DFT results

| Compound | Case | Method | Remark | Result |
|---|---|---|---|---|
| B20 CoSi(001) / NaCl-type TaN(111) (7 atomic planes, N termination) / B20 CoSi(001) interface stack | bottom/middle/top, surface cell ratio 5:12:5, ε_max = 2.7%, in-plane rotation of close-packed rows between adjacent crystals 7° (lower interface), 7° (upper interface) | RPBE | the same calculation in r2SCAN missed its lab check; an idealized interface; a layer is distorted or partly rebuilt; counted to the lower form of the bare face | adhesion work of the lower CoSi–TaN interface 0.85 J/m^2; W_ad between TaN and the overlying CoSi 0.90 J/m^2 |
| bcc Mo(110) / ThSi2-type LaSi2(100) junction | sequence from the lowest layer up, 26:3 near-coincidence of surface cells, strains within 1.4%, 7° rotation between one crystal's close-packed rows and the next's | RPBE | the same calculation in r2SCAN missed its lab check; an idealized interface; a layer is distorted or partly rebuilt; a lower structure may exist | W_ad (LaSi₂ on Mo) 2.41 J/m^2 |
| B20 CoSi(001) / NaCl-type TiN(111) (7 atomic planes, Ti termination) / B20 CoSi(001) interface stack | bottom/middle/top, surface cell ratio 5:12:5, ε_max = 2.4%, in-plane rotation of close-packed rows between adjacent crystals 7° (lower interface), 7° (upper interface) | PBEsol | the same calculation in r2SCAN missed its lab check; an idealized interface | adhesion work of the lower CoSi–TiN interface 4.22 J/m^2 |
| slab of N-terminated rocksalt TaN(111) (7 atomic layers) sandwiched between two C11b MoSi₂(110) electrodes | bottom/middle/top, surface cell ratio 3:7:3, ε_max = 3.3%, in-plane rotation of close-packed rows between adjacent crystals 19° (lower interface), 19° (upper interface) | r2SCAN | this method missed its lab check; an idealized interface; a layer is distorted or partly rebuilt; counted to the lower form of the bare face | adhesion work of the lower MoSi₂–TaN interface 1.81 J/m^2; W_ad between TaN and the overlying MoSi₂ 1.66 J/m^2 |